{"compound": "hexagonal La2O3", "space_group": "P-3m1, No. 164", "system": "V_La-Hf_La, charge +1, spin 1/2, about C1 symmetry, nucleus: La with 7 O at 2.26 to 2.81 Å, 3.35 Å from the atom with the most spin", "method": "r2SCAN on HSE06 geometries", "remark": "a lower, rearranged state exists; the isotropic part lacks core polarization", "isotropic part of the ¹³⁹La hyperfine tensor [MHz]": 17.9, "anisotropic HF constant b of ¹³⁹La (defined by A∥ = a + 2b) [MHz]": 12.5}
{"compound": "hydroxylated α-Al2O3(0001) slab carrying 15.3 bridging OH groups per square nanometer of surface", "system": "surface O atom (bonded to H and 2 Al, and to Hf of the adsorbate; donating 2 H bonds to O; 0.1 Å above the adsorbate-free surface's top heavy atom) beside the adsorbed product of the step O-H* + HfI4 → O-HfI3* + HI, adsorbate coverage of 0.73 per nm²", "method": "r2SCAN+rVV10", "remark": "the product may have lower forms", "bond length d(O-H) [Å]": 0.98, "shortest O-Al bond distance [Å]": 1.87, "max. O-Al bond distance [Å]": 2.10, "surface–adsorbate O–Hf bond length [Å]": 2.23, "minimum d(H···A) for hydrogen bonds donated to O [Å]": 1.99}
{"compound": "RuSi", "space_group": "Pm-3m, No. 221", "system": "point defect Ge_Ru, element-rich limits at μi = μi(pure element) or where a vacancy formation energy reaches zero, other compounds neglected", "method": "DFT (r2SCAN)", "remark": "not checked against measurements; may not be converged with the cell's size", "dissolution energy of Ge from bulk Ge (Ru-rich) [eV]": 4.33, "dissolution energy of Ge from bulk Ge (Si-rich) [eV]": 4.06}
{"compound": "Si", "space_group": "Fd-3m, No. 227", "system": "W interstitial at the perfect screw (0°) dislocation, Burgers vector 1/2⟨110⟩, line along ⟨110⟩, core structure: glide set, reconstructed with a double period, one defect per 15.4 Å of line", "method": "HSE06 on r2SCAN geometries", "remark": "the same calculation in r2SCAN missed its lab check", "dislocation binding energy for a Fermi level 0.22 eV above the valence band maximum, positive if attractive [eV]": 0.86, "dislocation binding energy for a Fermi level 0.95 eV above the valence band maximum, positive if attractive [eV]": 1.07}
{"compound": "HfSiO4", "space_group": "I4_1/amd, No. 141", "system": "point defect Co_Hf, ground-state configuration in each charge state", "method": "DFT (r2SCAN)", "remark": "the supercell may bias an open shell's anisotropy; a doubtful electronic state; not checked against measurements", "lowest principal elastic dipole moment at charge 0 (positive sign: defect expands the lattice) [eV]": -8.5, "median of the three elastic dipole tensor eigenvalues for the defect with charge 0 (positive when the crystal tends to expand) [eV]": -8.5, "largest principal value of the elastic dipole tensor in charge state 0 (positive for lattice expansion) [eV]": -5.5}
{"compound": "HCl attack on an InCl2(H2O)-NHIn(OH)2(H2O) cluster representing InN with In–N bond rupture in aqueous medium", "system": "pathway with the new ligand coordinating to the metal first, 3 additional explicit waters, preformed etchant complex at 1 mol/L", "method": "B3LYP-D4/C-PCM", "remark": "this method missed its lab check; the metal has fewer neighbors than in many solids, so may react far more easily than its film; the metal may hold too few waters; ωB97M-V's barriers on metals are below measured ones; forms with a further bridge, which can be much lower, were left out", "free energy rise between the two structures that determine the ωB97M-V barrier (25 °C) [kJ/mol]": 65.0}
{"compound": "4H-SiC", "space_group": "P6_3mc, No. 186", "system": "Ga_Si-Cl_C, 4H polytype, charge +1, spin 1/2, on the hexagonal site of C and the hexagonal site of Si, about Cs symmetry, nucleus: Cl with 3 Si at 2.22 to 2.47 Å and 1 Ga at 2.36 Å, part of the defect, 2.47 Å from the atom with the most spin", "method": "DD-PBE0 on HSE06 geometries", "remark": "the isotropic part lacks core polarization", "³⁵Cl isotropic hyperfine coupling constant [MHz]": 68.4, "b(³⁵Cl) (with A∥ = a + 2b) [MHz]": 1.83}
{"compound": "elementary step Si2Cl6(ads) → SiCl2SiCl3(ads) + Cl(ads) on PF3-precovered (1.9 nm⁻²) δ-Ni2Si(100) with Ni termination, indexed in the b < a < c setting", "system": "periodic surface cell of 1.05 square nanometres", "method": "optB88-vdW//rev-vdW-DF2", "remark": "the same calculation in rev-vdW-DF2 missed its lab check on clean surfaces' barriers", "forward activation barrier from the adsorbed reactant [eV]": 0.40}
{"compound": "the first transition state in the aqueous cleavage of the Si-N bond of Si(CH3)2(NH2)-NHSiH3 (a cluster model of SiCN) by H2F3⁻", "system": "3 further explicit waters, etchant at 1 mol/L, associative path; at this point: Si-F forms and H transfer", "method": "B3LYP-D4/C-PCM", "interatomic distance r(Si-N) for the bond to the departing group [Å]": 1.719, "modulus of the imaginary frequency ωi [1/cm]": 63, "length of the partially formed Si-F bond [Å]": 2.546, "attack angle relative to the bond to the leaving group [degrees]": 78}
{"compound": "oxygen vacancy in 2:1:1 amorphous In-Ga-Zn oxide (In:Ga:Zn cation ratio)", "system": "32 sampled electron trap sites, EF at the CBM", "method": "HSE06 (relaxed in HSE06)", "remark": "a learned potential made the glass; not checked against measurements", "share of sites most stable in charge state +2 [%]": 72, "share of sites most stable in charge state 0 [%]": 28}
{"compound": "SiHCl3 on Si-terminated TaSi2(10-12) with 7.9 Br atoms per nm² preadsorbed", "system": "periodic surface cell of 1.53 square nanometres", "method": "r2SCAN+rVV10//rev-vdW-DF2", "remark": "the same calculation in rev-vdW-DF2 missed its lab check on clean surfaces; the surface itself rearranges; an adsorbed state may be short-lived; the layer has a lower arrangement that the search missed; may include a further rebuilding of the surface", "adsorption energy difference from the bare surface (positive if weaker) [eV]": 0.04}
{"compound": "cubic BAs", "space_group": "F-43m, No. 216", "system": "H_i-Be_B, charge 0, Cs symmetry, local vibrational mode: the 5th highest of 5, in a phonon gap", "method": "DFT (r2SCAN)", "remark": "its lab check passed, but had no case like this", "Δω_harm (H→D at the defect) [1/cm]": -7.3, "harmonic frequency ratio r = ω(H)/ω(D) for deuterium substitution of the defect's hydrogen": 1.021}
{"compound": "HfN", "space_group": "Fm-3m", "system": "interstitial In", "method": "DFT (r2SCAN)", "remark": "not checked against measurements; it pushes an atom of N off its site", "E_sol(In) vs. bulk In [eV]": 13.03}
{"compound": "amorphous In-Ga-Zn oxide (In:Ga:Zn = 5:1:3)", "system": "In atom (bonded to 5 O; 2.07 Å from the defect) at an O vacancy with one H 3.7 Å away (charge +1; as H on metal; the missing O was bonded to 3 In and 1 Zn; the metals nearest to the vacant site are Zn at 1.6 Å, In at 2.1 Å, In at 2.6 Å, Zn at 3.0 Å and In at 3.0 Å)", "method": "DFT (r2SCAN)", "remark": "not checked against measurements; a learned potential made the glass; without the cell's charged background, about 0.2 eV higher per unit of positive charge; with the core hole its sign may differ", "initial-state In 1s binding energy relative to the average for indium in the defect-free film [eV]": 0.09, "initial-state In 1s core-level binding energy shift relative to the same atom in the defect-free structure [eV]": 0.21}
{"compound": "subsurface oxygen occupying an interstitial position in Cu(111)", "system": "adsorbate density 9.9 O nm⁻² (5/cell), lowest-energy subsurface position of the weakest-bound atom for depths down to 2.15 Å, remaining adsorbates on the surface", "method": "rev-vdW-DF2", "remark": "the layer reconstructs the surface, and other reconstructions may be lower; a host atom moved far off its site; metastable, as a structure with a displaced host atom lies lower", "maximal host-lattice displacement u_max produced jointly by all O atoms in the cell [Å]": 1.35, "substrate deformation energy per supercell caused by all its O atoms [eV]": 2.15}
{"compound": "amorphous SiO2 covered with Si-CH3 at 4.1 per 100 Å²", "system": "one impact of a neutral 25 eV Ar atom, 0° incidence, aimed 0.1 Å from the midpoint of the widest opening between the uppermost atoms, line of flight 1.83 Å from an O atom lying 1.7 Å beneath the top and 1.53 Å from another O atom lying 2.5 Å beneath the top, T_slab = 0 K, depths below the topmost host atom (negative above)", "method": "r2SCAN molecular dynamics", "remark": "one trajectory, not a mean; a learned potential made the glass", "distance of the incident particle from the nearest target atom 38.8 fs into the simulation [Å]": 1.92, "distance of the incident particle from the nearest target atom 44.8 fs into the simulation [Å]": 1.76, "distance of the incident particle from the nearest target atom 127.3 fs into the simulation [Å]": 2.41, "distance of the incident particle from the nearest target atom 286.3 fs into the simulation [Å]": 2.60, "distance of the incident particle from the nearest target atom 467.8 fs into the simulation [Å]": 2.83, "distance of the incident particle from the nearest target atom 637.3 fs into the simulation [Å]": 2.99}
{"compound": "transfer of one chlorine atom from AlCl3* to the surface, leaving AlCl2*, on I-modified Al3Sc(111) (Al/Sc-terminated, 5.2 preadsorbed I/nm²)", "system": "periodic surface cell of 1.16 square nanometres", "method": "harmonic transition-state theory on rev-vdW-DF2", "remark": "this method missed its lab check on clean surfaces' barriers; the saddle has no imaginary mode on a rigid slab; the layer rearranges into a higher form than its reference, and a lower one may exist; may be too fast, as any rise to the separated fragments isn't counted", "log10 of the forward rate constant in s⁻¹ at 200 °C": 8.9, "log10 of the forward rate constant in s⁻¹ at 300 °C": 9.5, "log10 of the forward rate constant in s⁻¹ at 400 °C": 10.0}
{"compound": "Ge(100)-(2×1) slab, one SH plus one H per dimer, every SH on the same row side", "system": "etch step (*Ge)2(*GeH)Ge(SH) + HF(g) → (*Ge)(*GeH)GeF(SH) + *GeH (HF breaking the Ge-Ge back bond), at the site Ge, initially S at 2.26 Å and Ge at 2.45, 2.46, 2.50 Å, surface cell of 1.28 nm²", "method": "r2SCAN+rVV10", "zero-point vibrational energy correction to the barrier from the adsorbed state [eV]": -0.11, "zero-point contribution to the energy of the transition state above the separated reactants [eV]": -0.05, "zero-point energy contribution to the adsorption energy prior to reaction [eV]": 0.06, "ZPE(product) − ZPE(separated reactants) [eV]": 0.00}
{"compound": "nitrogen vacancy near the Si3N4/Si(111) interface", "system": "interface 1, depth 2.4 Å into a-Si3N4, 3 silicon neighbors", "method": "hybrid DFT (HSE06)", "remark": "one site in one model; the defect moves or rebonds away from this site; this method missed its lab check", "disproportionation energy U_eff for 2 D^q → D^(q+1) + D^(q−1), q = 0 [eV]": -2.82}
{"compound": "wurtzite AlN", "space_group": "P63mc", "system": "Mg on Al's site next to interstitial H, charge +1, spin 1/2, about Cs symmetry, nucleus: N with 4 Al at 1.88 to 1.90 Å, 2.93 Å from the atom with the most spin", "method": "hybrid DFT (HSE06)", "isotropic ¹⁴N hfcc [MHz]": 2.48, "nitrogen-14 anisotropic hyperfine parameter (A∥ − a)/2 [MHz]": 3.55, "¹⁴N quadrupole coupling constant e²qQ/h [MHz]": 0.46, "asymmetry parameter η": 0.04, "net spin within the atom's Voronoi cell [electrons]": 0.063, "local s-channel spin population (PAW-sphere projection) [electrons]": 0.002}
{"compound": "Pt(111) clean surface", "system": "reaction NMe2* → NMe* + CH3* (ligand's decomposition on a metal; following HNMe2 → NMe2* + H), 1.07 nm² simulation cell", "method": "rev-vdW-DF2//r2SCAN+rVV10", "remark": "not checked against measurements; its electronic state is in doubt; the initial surface has a lower form", "reaction energy ΔE [eV]": -0.31, "reaction energy for forming the product at the most favourable site found [eV]": -0.71}
{"compound": "bare r-GeO2(110) (r = rutile)", "system": "reaction Ge* + Hacac(g) → Ge(acac)* + H* (on O) at a top Ge atom (originally bonded to 5 O), in-plane supercell area: 1.43 nm2", "method": "ωB97M-V//r2SCAN+rVV10", "remark": "not checked against measurements; sensitive to the slab's thickness", "ΔE_uptake of the ligand [eV]": -2.87}
{"compound": "BP:Cd (F-43m, [Cd] = 2.7×10²¹ cm⁻³, 6.25% of the B sublattice)", "system": "non-SOC calculation, ordered array of neutral impurities, host at its undoped r2SCAN lattice constants", "method": "DFT (r2SCAN)", "remark": "not checked against measurements; its carriers are neither clearly free nor bound", "shift of the conduction band minimum on doping, referenced to the host atomic cores [eV]": 0.188, "fraction of spectral weight preserved at the conduction band edge [%]": 89, "Cd-projected weight of the conduction-band edge [%]": 5.5}
{"compound": "hydrolysis of the Si–O bond in the SiO2 cluster model Si(OH)2F-OSiH3 by H2O in aqueous solution", "system": "no additional explicit waters, 1 M etchant, associative pathway", "method": "ωB97M-V/SMD//B3LYP-D4", "remark": "this method missed its lab check", "ΔE_elec of the reactant complex vs. separated reactants [kJ/mol]": -23.7, "electronic energy of the first transition state (Si-O bond formation) relative to the separated reactants [kJ/mol]": 3.2, "electronic energy of the intermediate (IM, adduct) relative to the separated-reactant asymptote [kJ/mol]": -3.8, "electronic energy of the second transition state (Si–O bond breaking with hydrogen transfer) with respect to the isolated reactants [kJ/mol]": 92.8, "product complex (PC) electronic energy relative to infinitely separated reactants [kJ/mol]": -2.7}